First-principles data

Calculations on cubic ScHfMo4 (F-43m) (P = 10 GPa) with HSE yield an electronic DOS in a window of about ±0.2 eV centered on the Fermi energy of 0.561 states/eV per atom.
Calculations on tetragonal Ag2CuAl (P4mm) with HSE yield a theoretical E_gap of 0.00 eV.
Calculations on monoclinic Sb2BiPTe2Se4 (Cm) with PET-MAD-S 1.6+D3(BJ) (machine-learned potential) yield a G_VRH of 15.78 GPa, a Hill Young's modulus EH of 39.07 GPa, a highest Gamma-point phonon wavenumber of the calculated cell of 321.7 cm-1 and a ν_VRH of 0.238.
Calculations on Ba2Sr2Ti2Se7S (P1) with HSE yield an atomic volume of 30.2 A^3/atom.
With PET-OMAD-S (machine-learned potential), we obtain for YAu4CuGa2 (P4/mmm) (remark: without LO-TO splitting) a maximum zone-center phonon frequency (no LO-TO splitting) of 172 cm-1.
With GGA-PBEsol, we obtain for trigonal BaLaAl2Ge2 (P-3m1) an atomic volume of 25.0 A^3/atom.
With r²SCAN, we obtain for SrV2O6 (C2/m) (on the lattice of BaV2O6) (remark: without LO-TO splitting) a maximum zone-center phonon frequency (no LO-TO splitting) of 995 cm-1.
Calculations on CsKZrF6 (P312) (-4.5% biaxial strain in the (10-10) plane, other dimensions held) with TASK yield a theoretical minimum vertical band gap of 8.815 eV.
With PET-OMAD-S (machine-learned potential), we obtain for TaTiW8 (P-1) a transverse elastic wave velocity in the polycrystal of 2.343 km s⁻¹ and a θD from the mean sound velocity of 311.6 K.
Calculations on In4AlSbP4 (Imm2) with HSE (remark: doubtful: it includes the strain energy of another functional's geometry) yield an alloy formation enthalpy from the Imm2 parent compounds In4AlSb5 and In4AlP5 of 28.26 meV/atom.
Calculations on AgZnScSe3 (Cm) (on the lattice of AgZnGaSe3) with HSE (remark: without LO-TO splitting) yield a maximum zone-center phonon frequency (no LO-TO splitting) of 322 cm-1.
Calculations on monoclinic La2AlGa (C2) with PET-MAD-S 1.6 (machine-learned potential) yield an atomic volume of 28.2 A^3/atom.
With PET-OMAD-S (machine-learned potential), we obtain for tetragonal LuMo5 (P4/mmm) (ε_[100] = -1%, uniaxial) (remark: without LO-TO splitting) a maximum zone-center phonon frequency (no LO-TO splitting) of 250 cm-1.
Calculations on Ba2CaTaSe6 (C2/m) with r²SCAN+D3(BJ)-ATM yield an atomic volume of 28.7 A^3/atom.
Calculations on Ga6N2P3As (P3m1) with r²SCAN yield a unit cell dimension a of 3.664 Å, a c of 18.13 Å, a density of 4.839 g cm⁻³, an average nearest-neighbor distance ⟨dNN⟩ of 2.163 Å, a shortest bond length from N to its first coordination sphere of 1.943 Å and a maximum first-shell bond length around nitrogen of 2.180 Å.
With r²SCAN+D3(BJ), we obtain for hexagonal LuHAt2 (P6_3/mmc) (P = 1 GPa) (remark: without LO-TO splitting) a maximum zone-center phonon frequency (no LO-TO splitting) of 881 cm-1.